Calculated properties

DFT (r2SCAN) predicts that Ca2InN (Cmcm, orthorhombic) has a Drude plasma energy of 2.8 eV, a r.m.s. band velocity at the Fermi level of 0.48 ×10⁶ m/s, a logarithmic moment ωln of the Eliashberg function of 6.0 meV, a coupling-weighted RMS phonon energy of 12 meV, an Eliashberg function moment 2∫ω α²F(ω) dω of 130 meV² and a median phonon energy weighted by α²F(ω)/ω of 4.8 meV.

DFT (r2SCAN) gives BaPtSi (P213, cubic) a Drude plasma energy of 2.5 eV, a r.m.s. band velocity at the Fermi level of 0.53 ×10⁶ m/s, a logarithmic moment ωln of the Eliashberg function of 16 meV, a coupling-weighted RMS phonon energy of 24 meV, an Eliashberg function moment 2∫ω α²F(ω) dω of 94 meV² and a median phonon energy weighted by α²F(ω)/ω of 14 meV.

DFT (r2SCAN) predicts that NaBa2O (Cmme, orthorhombic) has a Drude plasma energy of 2.4 eV, a r.m.s. band velocity at the Fermi level of 0.46 ×10⁶ m/s, a logarithmic moment ωln of the Eliashberg function of 8.4 meV, a coupling-weighted RMS phonon energy of 15 meV, an Eliashberg function moment 2∫ω α²F(ω) dω of 32 meV² and a median phonon energy weighted by α²F(ω)/ω of 9.9 meV.

PBEsol with spin–orbit coupling predicts that InBi (P4/nmm) has a Drude plasma energy of 1.8 eV, a r.m.s. band velocity at the Fermi level of 0.50 ×10⁶ m/s, an electronic density of states N(EF) for both spin directions of 0.15 per eV per atom, an electron-phonon coupling parameter λep of 0.24, a transport e-ph coupling strength (λtr) of 0.24 and a λtr-weighted median phonon energy of 5.3 meV.